Calculated properties

At the PET-OMat-S (machine-learned potential) level, AgHfSb (P4/nmm) (remark: doubtful: it relaxed to a cell whose proportions differ from the given one's by over 8%; without LO-TO splitting) shows a top optical phonon of 157 cm⁻¹.